Simulation summary

When the etch step (*N)2SnF2 + HF(g) → (*N)SnF3···*NH (HF adding across the Sn-N back bond; once the site has reacted with 1 HF; Sn in place of the reacting Si atom; the site also has a dative bond to *NH2) on NH₂/NH-terminated β-Si₃N₄(0001) (6.0 NH₂/nm², 6.0 NH/nm²) (1.50 nm² cell) is calculated with rev-vdW-DF2//r2SCAN+rVV10 (remark: not checked against measurements), the adsorption energy E_ads before reaction (negative = exothermic) is -0.81 eV and the reaction energy ΔEr (product relative to isolated reactants) is -0.73 eV.

When the reaction H2O(g) + H* → OH* + H2(g) (exchange with a surface group; the molecule's H atom bonds to the surface group's H atom, and the rest of the molecule stays on the surface) at a surface In atom on H-covered InN(0001) surface (H on three top atoms in four, 1.30 nm² cell) is calculated with RPBE//r2SCAN+rVV10 (remark: not checked against measurements), the E_ads before reaction (negative = bound) is -0.56 eV, the overall reaction energy, from separated reactants to separated products is -0.28 eV, the E_rxn with the gaseous product still adsorbed, relative to the separated reactants is -0.20 eV and the desorption energy of the gaseous product is -0.08 eV.

When the reaction AsCl3(g) → AsCl2* + Cl* (dissociative adsorption) at neighbouring atoms of two dimers in one row (bare Si and bare Si) on otherwise H-passivated Si(001)-2×1 surface (2.36 nm² cell) is calculated with r2SCAN+rVV10 (remark: not checked against measurements), the E_ads before reaction (negative = bound) is -0.91 eV and the ΔE_rxn from the separated reactants to the product is -3.36 eV.

We ran RPBE//r2SCAN+rVV10 on the reaction O-Zr(NMe2)3* + NH2 → O-Zr(NMe2)2(NMeCH2)* + NH3 (hydrogen abstraction by a radical; following O-H* + Zr(NMe2)4 → O-Zr(NMe2)3* + HNMe2; the grafted Zr is bonded to one O and one OH of the surface) on hydroxylated α-cristobalite SiO₂(101) with 4.9 single silanols per nm² (1.63 nm² cell) (remark: not checked against measurements; the starting surface has a lower form) and found that its E_ads before reaction (negative = bound) is -0.05 eV, its overall reaction energy, from separated reactants to separated products is -1.01 eV, its E_rxn with the gaseous product still adsorbed, relative to the separated reactants is -1.00 eV and its desorption energy of the gaseous product is -0.01 eV.

When the etch step (*N)(*O)2Si(OH) + H2O(g) → (*N)(*O)Si(OH)2 + *OH (H2O breaking the Si-O back bond, with a neighbouring group of the surface as the proton's relay) on non-crystalline Si₂N₂O with functional groups at areal densities of 1.7 nm⁻² (NH₂), 3.4 nm⁻² (OH) and 3.4 nm⁻² (NH) (at the Si that starts bonded to O at 1.62, O at 1.63, O at 1.63 and N at 1.71 Å, whose 1.63 Å bond breaks, 1.18 nm² cell) is calculated with rev-vdW-DF2//r2SCAN+rVV10 (remark: not checked against measurements; one patch of a glass that a learned potential made; one site of one small amorphous model; the surface is metastable, as it has a lower form), the adsorption energy E_ads before reaction (negative = exothermic) is -0.93 eV and the reaction energy at the most favourable site found (product relative to separated reactants) is -0.22 eV.

When the ligand transfer O* + Htfac → O-H* + tfac* (tfac = trifluoroacetylacetonate), which hands tfac to a top Hf atom (originally bonded to 6 O) on bare m-HfO₂(1̄11) surface (1.31 nm² cell) is calculated with ωB97M-V//r2SCAN+rVV10 (remark: not checked against measurements), the E_ads before reaction (negative = bound) is -1.62 eV, the ΔE from the separated reactants to the product is -2.82 eV and the reaction energy from the separated reactants to the product, in the surface's lowest form found is -3.19 eV.

When the reaction GaCl3(g) → GaCl2* + Cl* (dissociative adsorption; GaCl2 goes to the N rest atom and Cl to the Al adatom) at an adatom and the nearest rest atom (bare Al and bare N) on 2×2 Al adatom structure of clean AlN(0001̄) (1.00 nm² cell) is calculated with RPBE//r2SCAN+rVV10 (remark: not checked against measurements), the E_ads before reaction (negative = bound) is -3.90 eV.

When the reaction SiMe3(NMe2) → SiMe3* + NMe2* (dissociative adsorption) on bare Re(0001) (1.05 nm² cell) is calculated with rev-vdW-DF2//r2SCAN+rVV10 (remark: not checked against measurements), the E_ads before reaction (negative = bound) is -1.12 eV and the ΔE_rxn from the separated reactants to the product is -1.66 eV.

We ran RPBE//r2SCAN+rVV10 on the reaction Sb(CH3)3(g) → Sb(CH3)2* + CH3* (dissociative adsorption; Sb(CH3)2 goes to the Ga atom and CH3 to the As atom) at two bonded surface atoms (bare Ga and bare As) on (111)A-oriented GaAs with a clean 2×2 surface (1.66 nm² cell) (remark: not checked against measurements) and found that its E_ads before reaction (negative = bound) is -0.04 eV and its ΔE_rxn from the separated reactants to the product is 0.80 eV.

We ran HSE06-D3(BJ)//r2SCAN+rVV10 on the reaction O-H* + SiH2(NMe2)2 → O-SiH2(NMe2)* + HNMe2 (first ligand exchange) on hydroxylated α-Al₂O₃ (0001) with a bridging OH density of 15.3 nm⁻² (1.37 nm² cell) (remark: not checked against measurements) and found that its adsorption energy E_ads of the reactant (negative = exothermic) is -0.75 eV, its energy of the separated products relative to the separated reactants is -0.72 eV, its ΔE from infinitely separated reactants to infinitely separated products for the best of the sites tested is -1.07 eV, its net energy change for adsorption plus surface reaction, starting from separated reactants and excluding product desorption is -1.40 eV and its desorption energy of the gas-phase product is 0.68 eV.

When the reaction GaCl3(g) → GaCl2* + Cl* (dissociative adsorption; GaCl2 goes to the As atom and Cl to the In atom) at two bonded surface atoms (bare In and bare As) on InAs(110) clean surface (1.57 nm² cell) is calculated with RPBE//r2SCAN+rVV10 (remark: not checked against measurements), the E_ads before reaction (negative = bound) is -1.10 eV and the ΔE_rxn from the separated reactants to the product is -0.55 eV.

When the reaction N2H4(g) + C2H5* → N2H3* + C2H6(g) (exchange with a surface group; the molecule's H atom bonds to the surface group's C atom, and the rest of the molecule stays on the surface) at a surface Ga atom on otherwise clean GaN(11-20) (a neighbouring N bears H, 1.14 nm² cell) is calculated with HSE06-D3(BJ)//r2SCAN+rVV10 (remark: not checked against measurements), the E_ads before reaction (negative = bound) is -2.06 eV, the overall reaction energy, from separated reactants to separated products is -0.43 eV, the E_rxn at the most stable site found (separated products vs. separated reactants) is -1.15 eV, the E_rxn with the gaseous product still adsorbed, relative to the separated reactants is -0.86 eV and the desorption energy of the gaseous product is 0.43 eV.

When the reaction GaEt3 → GaEt2* + Et* (dissociative adsorption) on unpassivated TiN(100) surface (1.16 nm² cell) is calculated with RPBE//r2SCAN+rVV10 (remark: not checked against measurements; its electronic state is in doubt), the E_ads before reaction (negative = bound) is 0.45 eV and the ΔE_rxn from the separated reactants to the product is 1.21 eV.

We ran rev-vdW-DF2//r2SCAN+rVV10 on the ligand transfer O* + BF3 → O-BF2* + F*, which hands F to a top Ga atom (originally bonded to 3 O) on bare β-Ga2O3(010) (1.37 nm² cell) (remark: not checked against measurements; the surface is metastable, as it has a lower form) and found that its E_ads before reaction (negative = bound) is -2.06 eV and its ΔE from the separated reactants to the product is -2.45 eV.

We ran RPBE//r2SCAN+rVV10 on the etch step HF(g) → F (on 1 Ru) + H (on 3 Ru) (HF breaking its H-F bond) on bare Ru(10-10) (0.92 nm² cell) (remark: not checked against measurements; its electronic state is in doubt; r2SCAN+rVV10's magnetism here may be an artefact) and found that its E_ads before reaction (negative = bound) is -0.08 eV and its ΔE from the separated reactants to the product is -0.64 eV.

When the reaction Ga(C2H5)3(g) → Ga(C2H5)2* + C2H5* (dissociative adsorption; Ga(C2H5)2 goes to the Ge rest atom and C2H5 to the Ge adatom) at an adatom and the nearest rest atom (bare Ge and bare Ge) on clean Ge(111)-2×2 with adatoms (1.66 nm² cell) is calculated with rev-vdW-DF2//r2SCAN+rVV10 (remark: not checked against measurements), the E_ads before reaction (negative = bound) is -1.02 eV and the ΔE_rxn from the separated reactants to the product is -1.38 eV.